The ligand transfer F* + Si(CH3)4 → CH3* + SiF(CH3)3, which hands CH3 to a top Al atom (originally bonded to 6 F) on six-coordinate site of α-AlF3(01-12) (1.92 nm² cell) was studied in ωB97M-V//r2SCAN+rVV10 (remark: r2SCAN+rVV10 missed its lab check on barriers; a lower path may exist), where its activation barrier (from the adsorbed state) equals 2.32 eV, its transition-state energy (relative to the separated reactants) equals 1.43 eV and its reverse barrier (from the adsorbed products) equals 1.30 eV.
wurtzite AlN co-doped with Zn (16.7% of cation sites) and Zr (16.7% of cation sites) ((0001) film at -1% biaxial strain, one quasi-random Al32Zn8Zr8N48 cell) was studied in r²SCAN (remark: the same calculation in r2SCAN+rVV10 missed its lab check), where its electromechanical coupling kt² equals 8.2 %.
A surface Ti atom (bonded to 5 N, and to Br of the adsorbate; level with the adsorbate-free surface's top heavy atom) beside reacted HBr (split into Br (on Ti) and H (on Ti)) on clean TiN(100) surface (coverage 0.86 per nm²) was studied in PBEsol ΔSCF on r2SCAN+rVV10 geometries (remark: its lab check passed, but had no case like this; other products may be lower), where its core-level Ti 2p3/2 binding-energy shift (relative to the substrate's own line) equals 0.38 eV.
Within ωB97M-V//r2SCAN+rVV10, the reaction B2H6 → B2H6* (in which its B-H bond parts) on a-Si3N4 with 4.3 NH2/nm² and 4.3 NH/nm² (1.16 nm² cell) (remark: r2SCAN+rVV10 missed its lab check on barriers; its edge-sharing tetrahedra may be unusually reactive; one patch of a glass that a learned potential made; the slab has a lower form) is found to have an activation barrier (from the adsorbed state) of 0.16 eV and a transition-state energy (relative to the separated reactants) of -0.27 eV.
An In atom (with a share of the trapped electrons; neighbours O at 2.08, 2.09 and 2.13 Å; nearest metal In at 2.81 Å; 4.34 Å from the defect) at interstitial H (charge -1; as a hydroxyl; nearest metals Zn at 2.3 Å, In at 2.5 Å, In at 2.6 Å, In at 3.0 Å and Ga at 3.5 Å) in underdense amorphous InGaZnO4 of density 5.53 g/cm³ was studied in r²SCAN (remark: such values missed their lab check, which had only other elements; a learned potential made the glass; metals trap two of the electrons, and in HSE06 such forms are almost never as stable as charge +1; includes a lasting rearrangement of the glass), where its quadrupole coupling C_Q of ¹¹⁵In equals -215 MHz and its field-gradient asymmetry η equals 0.38.
AlMe3 adsorbed on bare MgO(100) (coverage 0.71 per nm², intact) was studied in r2SCAN+rVV10, where its net Bader charge on the adsorbate equals -0.06 e and its vacuum level shift on adsorption equals 0.49 eV.
The reaction [C4H9O3P]H* + MoO2Cl2 → [C4H9O3P]MoOCl2(OH)* at a full inhibitor layer of butylphosphonic acid (bound by BuPO3H2 + OH* → PC4H10O3* + H2O; 3.3 per nm²), less one molecule per cell, on a-HfO2 (6.7 OH/nm²) (1.19 nm² cell) was studied in rev-vdW-DF2//r2SCAN+rVV10 (remark: not checked against measurements; one patch of a glass that a learned potential made), where its transition-state energy (relative to the separated reactants) equals 0.49 eV, its activation barrier (from the adsorbed state) equals 1.32 eV and its reaction energy (from the separated reactants to the adsorbed products) equals -0.68 eV.
the gas-phase dissociation WF5(OSiMe3) → WF4(OSiMe3) + F was studied in ωB97M-V//ωB97X-D3(BJ) (remark: not checked against measurements), where its bond dissociation energy at 0 K equals 4.88 eV.
the reaction AlH3(N(CH3)3)* → AlH2(N(CH3)3)* + H* on Ir(111) precovered with 11.6 F per nm² (1.03 nm² cell) was studied in harmonic transition-state theory on optB88-vdW//rev-vdW-DF2 (remark: the same calculation in rev-vdW-DF2 missed its lab check on clean surfaces' barriers; the saddle has no imaginary mode on a rigid slab; may be too fast, as any rise to the separated fragments isn't counted), where its log10 of the reaction probability per collision from the gas (300 °C, if the layer doesn't block it) equals 0.0.
A Ga atom (bonded to 4 O; 3.57 Å from the defect) at interstitial H (charge +1; as a hydroxyl; nearest metals Zn at 2.4 Å, Ga at 2.5 Å, Zn at 2.6 Å, Zn at 2.8 Å and Zn at 2.9 Å) in amorphous 1:3:6 indium-gallium-zinc oxide was studied in LAK on r2SCAN geometries (remark: such values missed their lab check; a learned potential made the glass), where its quadrupole coupling C_Q of ⁷¹Ga equals 19.4 MHz.
Within HSE06 on r2SCAN geometries, an O atom (bonded to 1 In and 2 Ga; to 2 In and 1 Ga without the defect; 3.26 Å from the defect) at an O vacancy holding one H (charge +1; as H on metal; the missing O was bonded to 2 In and 1 Ga; nearest metals Ga at 1.6 Å, In at 2.1 Å, In at 2.9 Å, In at 3.1 Å and Ga at 3.2 Å) in amorphous In-Ga-Zn oxide (In:Ga:Zn = 4:2:3) (remark: such values missed their lab check; a learned potential made the glass) is found to have a quadrupole coupling C_Q of ¹⁷O of 4.91 MHz.
Within rev-vdW-DF2, the band of the Si-O stretch of O bonded to Hf and Si (mixed with the Hf-O stretch of O bonded to Hf and Si; one mode per cell) at the reacting site after the step Hf-O-H* + ZrCl4 → Hf-O-ZrCl3* + HCl (earlier: HfCl4 binds at O-H and loses Cl as HCl, then H2O replaces the grafted group's Cl with OH, releasing HCl (three times)) on hydroxylated α-cristobalite SiO2(101) (single silanols, 4.9 OH/nm²) (1.6 nm² cell) (remark: the product may have lower forms) is found to have a mean length of the stretching bonds of 1.630 Å.
the electron-attachment-induced cleavage of vapor-phase IrH3 into neutral IrH2 and the atomic hydrogen anion was studied in B2GP-PLYP-D3(BJ)//ωB97X-D3(BJ) (remark: not checked against measurements), where its thermochemical threshold energy at 0 K equals 2.62 eV.
Within r²SCAN, ZrIrSn (P-62c, hexagonal) (r2SCAN structure) is found to have a product ρλ of resistivity and mean free path (constant mean free path, along a) of 80.3 ×10⁻¹⁶ Ω m², a product ρλ of resistivity and mean free path (constant mean free path, along c) of 18.3 ×10⁻¹⁶ Ω m² and a product ρλ of resistivity and mean free path (constant mean free path, from the conductivity's mean over directions) of 37.7 ×10⁻¹⁶ Ω m².
the gas-phase dissociative ionization e⁻ + MoCl4(NCMe) → MoCl3(NCMe) + Cl⁺ + 2 e⁻ (NCMe: acetonitrile) was studied in ωB97M-V//ωB97X-D3(BJ) (remark: not checked against measurements), where its thermochemical threshold energy at 0 K equals 16.34 eV.
The reaction Zr* + 4 F* + 2 iPrOH(g) → Zr vacancy + ZrF2(OiPr)2(g) + 2 HF(g) at a top Zr atom (originally bonded to 6 F) on β-ZrF4(100) slab (1.54 nm² cell) was studied in r2SCAN+rVV10 (remark: this method missed its lab check on which materials etch), where its overall reaction energy per atom removed equals 4.23 eV.